Computed values

Calculations on the decomposition of SiH₃CH₃* to CH₃* + SiH₃* on the Si-terminated (101̄1) facet of hexagonal-phase MoSi₂ with optB88-vdW//rev-vdW-DF2 (remark: the same calculation in rev-vdW-DF2 missed its lab check) yield an E_a from the adsorbed reactant of 1.84 eV and an apparent activation barrier, referenced to the gas-phase reactant of 1.44 eV.

With RPBE//rev-vdW-DF2, we obtain for the elementary reaction ZrBr₄(ads) + SiH₃(ads) → ZrBr₃(ads) + SiH₃Br(ads) on the Si-terminated (021) surface of ZrSi₂ in the c < a < b setting (remark: this method puts whole depositions too far uphill) a reaction energy for separately adsorbed reactants and products of 0.62 eV.

With HSE06-D3//r²SCAN+rVV10, we obtain for SiH2Cl2 adsorbed on bare amorphous Al2O3 (coverage 0.90 per nm², intact) (remark: not checked against measurements; one small patch, and a learned potential made the glass; at best metastable, as a reacted form is lower in r2SCAN+rVV10) an electronic adsorption energy ΔE_ads, exothermic negative of -0.73 eV.

Calculations on a Ga atom (bonded to 4 O; 2.44 Å from the defect) at an O vacancy (charge 0; the missing O was bonded to 2 In and 1 Ga; nearest metals In at 1.4 Å, In at 2.3 Å, Ga at 2.4 Å, In at 3.1 Å and Zn at 3.2 Å) in melt-quenched amorphous InGaZnO₄ (quench rate 3 K/ps) with r²SCAN (remark: such values missed their lab check; a learned potential made the glass) yield a C_Q (e²qQ/h) of ⁷¹Ga of -28.6 MHz and an electric field gradient asymmetry parameter of 0.82.

With binary-encounter-Bethe (BEB) theory on G0W0 levels//ωB97X-D3(BJ), we obtain for gaseous HSO2 (name: hydridodioxosulfur) (remark: not checked against measurements) a total ionization cross section at an incident electron energy of 100 eV of 6.24 Å², a total ionization cross section at an incident electron energy of 200 eV of 5.28 Å², a total ionization cross section at an incident electron energy of 500 eV of 3.26 Å² and a total ionization cross section at an incident electron energy of 1000 eV of 2.01 Å².

Calculations on substitutional S on the N site next to substitutional Fe on the Ga site in wurtzite GaN (charge 0, Cs symmetry, local vibrational mode: the highest of 3, mainly a stretch of Ga-S, in a phonon gap) with RPBE at r²SCAN's lattice (remark: its lab check passed, but had no case like this) yield a harmonic frequency of 413 cm^-1.

Calculations on N on O's site next to Zr on Hf's site in monoclinic HfO2 (P21/c) (charge +2, spin 1/2, on the O site with 3 Hf at a mean 2.08 Å, about C1 symmetry, nucleus: O with 1 N at 1.38 Å, 2 Hf at 2.26 to 2.28 Å and 1 Zr at 2.28 Å, 1.38 Å from the atom with the most spin) with r²SCAN on HSE06 geometries (remark: in a test radical the isotropic part was over 25% off the all-electron value) yield a ¹⁷O isotropic hyperfine coupling constant of -24.2 MHz and an A_dip(¹⁷O) (A∥ = A_iso + 2A_dip) of -21.5 MHz.

Calculations on a F interstitial defect next to substitutional Mg on the Si site in 4H-SiC (P6₃mc) (hexagonal Si site, spin moment 1 μB in charge state -2 and 0 μB in charge state -3) with HISS (remark: one charge is never the lowest (negative U); the pair isn't bound at some charges) yield a configuration coordinate displacement ΔQ for the -2/-3 transition of 1.45 amu^½ Å and a ΔR_max between charge states -2 and -3 of 0.19 Å.

With RPBE ΔSCF on r²SCAN+rVV10 geometries, we obtain for a C atom (in C3H7O; bonded to H, O and 2 C) of reacted Ti(OiPr)4 (split into C9H21O3Ti (on Mo and O) and C3H7O (on Mo)) on Mo(110), with half a layer of O in threefold hollows (2×1) (coverage 0.55 per nm²) (remark: not checked against measurements; other products may be lower) a core-level C 1s binding-energy shift (relative to C bonded to H, O and 2 C in gaseous Ti(OiPr)4, after adding the adsorbate-free surface's work function) of -0.57 eV.

Calculations on Mo₃Al (Pm3̄n) (Cr₃Si-type, uniaxial tension along [100], other stress components relaxed) with r²SCAN (remark: past the first instability in r2SCAN) yield a transverse strain perpendicular to the loading direction and to [010] at 35% tensile strain of -4.9 %.

Calculations on AlAs (F4̄3m) (relaxed [111] tensile loading at a fixed hydrostatic pressure of 4 GPa, with the pressurized crystal as the stress and strain reference) with r²SCAN yield a transverse strain along [11̄0] at 15% tensile strain of -2.3 %, a transverse strain along [11̄0] at 17.5% tensile strain of -2.4 %, a transverse strain along [11̄0] at 20% tensile strain of -2.5 % and a transverse strain along [11̄0] at 22.5% tensile strain of -2.5 %.

Calculations on interstitial H near the interface between nitrided SiO₂ and the (112̄0) face of 4H-SiC (1.4 Å into the amorphous SiO2 from interface 1, bonded to 1 N at charge +1, bonded to 1 Si at charge -1, Fermi level at the VBM of 4H-SiC, against H2 molecules) with HSE06 (remark: one site in one model; its depth differs with its charge; not checked against measurements) yield an E_form(q = +1) of -1.47 eV.

Calculations on the reaction SiH2I2* → SiHI2* + H* on Si-terminated CoSi2(111) precovered with 2.7 Me-amd per nm² (1.49 nm² cell, Me-amd: N,N'-dimethylacetamidinate) with r²SCAN+rVV10//rev-vdW-DF2 (remark: the same calculation in rev-vdW-DF2 missed its lab check on clean surfaces' barriers; the layer rearranges into a lower form than its reference; the layer rearranges into a higher form than its reference, and a lower one may exist; the layer has a lower arrangement that the search missed; the barrier may be too low, as DFT didn't follow the whole path) yield a reverse activation barrier from the separately adsorbed products of 1.25 eV.

Calculations on the etch step (*O)SiF3 + NF3(g) → *ONF2 + SiF4(g) (NF3 breaking the last Si-O back bond; once the site has reacted with 1 HF) on non-crystalline SiO₂ bearing 4.1 fluorine atoms per nm² (reaction site: Si, initial bonds to F: 1.56, 1.57 and 1.57 Å, to O: 1.61 Å, bond broken: 1.61 Å, cell area: 1.45 nm²) with transition-state theory on rev-vdW-DF2//r²SCAN+rVV10 (remark: r2SCAN+rVV10 missed its lab check on barriers; a lower path may exist; one patch of a glass that a learned potential made; one site of one small amorphous model; the surface is metastable, as it has a lower form) yield a log10 of the reaction rate per free site in s⁻¹ from the gas phase at 1 Torr and 25 °C of -27.4, a log10 of the reaction rate per free site in s⁻¹ from the gas phase at 1 Torr and 250 °C of -15.0, a log10 of the reaction rate per free site in s⁻¹ from the gas phase at 1 Torr and 600 °C of -8.2 and a log10 of the elementary-step rate constant in s⁻¹ from the adsorbed state at T = 25 °C of -18.8.

With r²SCAN+rVV10 + harmonic transition-state theory on rescaled r²SCAN geometries and vibrations, we obtain for Oᵢ migration in Nb₄N₃ (I4/mmm) (O on the N site with that N atom displaced, fastest direction, in the (001) plane, 1 bar O₂, dilute limit, no compound formation) (remark: not checked against measurements; the lowest interstitial has a host atom off its site, which may take a high barrier to reach; in the undisturbed crystal it would dissolve less, bind to vacancies more strongly and perhaps move faster; one saddle of the network is mostly a move of host atoms, with an assumed prefactor; a lower path may have been missed; reaching this path from the most stable site may cost more; beyond the dilute limit, so only a formal value) a log10 P (permeability in atoms/m/s, T = 100 °C) of 9.3, a log10 P (permeability in atoms/m/s, T = 400 °C) of 13.2 and a log10 P (permeability in atoms/m/s, T = 800 °C) of 15.0.

Calculations on a zb-Zn₀.₆₇Mg₀.₃₃O supercell with Li substituted at 8.33% of the cation positions and 4.17% of the O positions emptied to compensate (no applied stress, one SQS realization with cell contents Zn₂₈Mg₁₆Li₄O₄₆) with HSE06 on r²SCAN+rVV10 geometries (remark: this method missed its lab check) yield a calculated band gap (counting any defect levels) of 3.0 eV.

With r²SCAN, we obtain for an O atom (bonded to 2 Ga and 1 Zn; 2.94 Å from the defect) at an O vacancy (charge +2; the missing O was bonded to 3 Ga; nearest metals Ga at 2.2 Å, Ga at 2.3 Å, Ga at 2.4 Å, Ga at 2.9 Å and Ga at 3.3 Å) in amorphous Ga-Zn mixed oxide with a molar Ga-to-Zn ratio of 5:1 (remark: such values missed their lab check; a learned potential made the glass) an oxygen-17 quadrupolar coupling C_Q of 5.23 MHz and an electric field gradient asymmetry parameter of 0.82.

With HSE06 on r²SCAN+rVV10 geometries, we obtain for layered hexagonal (held flat) ZnO with Al on 12.5% of the cation sites and compensating vacancies on 6.25% of the cation sites (stress-free, one quasi-random Zn39Al6O48 cell) (remark: not checked against measurements) a VBM position with the wurtzite VBM as zero, anion-aligned of -0.28 eV and a conduction band minimum relative to that of the wurtzite phase, anion-aligned of 0.05 eV.

With HSE06+D3(BJ)//r²SCAN+rVV10, we obtain for Pd_2 cluster on β-Si₃N₄(101̄0) with 4.5 NH₂ and 4.5 NH groups per nm² (best structure from the search, no reaction with the substrate) (remark: the same calculation in r2SCAN+rVV10 missed its lab check) a cohesive energy per atom of the adsorbed cluster, including its bonding to the surface, vs. free atoms (positive = bound) of 1.73 eV.

With harmonic transition-state theory on rev-vdW-DF2, we obtain for the reaction N2H4* → 2 NH2* on Ru(0001) precovered with 3.1 Me-amd per nm² (1.59 nm² cell, Me-amd: N,N'-dimethylacetamidinate) (remark: this method missed its lab check on clean surfaces' barriers) a log10(k_f/s⁻¹) at 200 °C of 8.3, a log10(k_f/s⁻¹) at 300 °C of 9.1, a log10(k_f/s⁻¹) at 400 °C of 9.6 and a log10 of the reverse rate constant in s⁻¹ at 300 °C, per site at unit coverages of -9.7.

Calculations on the dissociation of adsorbed SiH₂I₂ into adsorbed SiH₂I and adsorbed I on the Si-terminated (011) surface of IrSi (b < a < c setting) precovered with 5.1 F per nm² (1.57 nm² surface supercell) with harmonic transition-state theory on RPBE//rev-vdW-DF2 (remark: a bond is so stretched that an adsorbate may be little more than its pieces; an adsorbed state may be short-lived) yield a log10 of the reverse rate constant in s⁻¹ at 300 °C, per site at unit coverages of -7.7.

Calculations on the reaction Al(iPr-amd)(C2H5)* → Al(C2H5)* + iPr-amd* on Al/Cu-terminated η2-CuAl(001) (axes b < c < a) (iPr-amd: N,N'-diisopropylacetamidinate) with optB88-vdW//rev-vdW-DF2 (remark: this method puts whole depositions too far uphill) yield a reaction energy for separately adsorbed reactants and products of 0.41 eV.

With G0W0@ωB97X-D3(BJ)//ωB97X-D3(BJ), we obtain for gaseous SeCl(OtBu) (name: (tert-butoxo)chloroselenium) a negative of the energy of occupied level 7 relative to vacuum, counted from the highest, degenerate levels grouped of 13.2 eV, a negative of the energy of occupied level 8 relative to vacuum, counted from the highest, degenerate levels grouped of 13.5 eV, a negative of the energy of occupied level 9 relative to vacuum, counted from the highest, degenerate levels grouped of 13.9 eV, a negative of the energy of occupied level 10 relative to vacuum, counted from the highest, degenerate levels grouped of 14.6 eV, a negative of the energy of occupied level 11 relative to vacuum, counted from the highest, degenerate levels grouped of 15.9 eV and a negative of the energy of occupied level 12 relative to vacuum, counted from the highest, degenerate levels grouped of 16.4 eV.

Calculations on BAs (F4̄3m) (one-dimensional strain normal to (100), laterally clamped) with PBEsol yield a tensile Cauchy stress σ at a strain of 1.2% of 3.29 GPa, a tensile Cauchy stress σ at a strain of 3% of 8.05 GPa, a tensile Cauchy stress σ at a strain of 6% of 15.5 GPa, a tensile Cauchy stress σ at a strain of 9% of 22.3 GPa, a tensile Cauchy stress σ at a strain of 12% of 28.5 GPa and a tensile Cauchy stress σ at a strain of 15% of 34.0 GPa.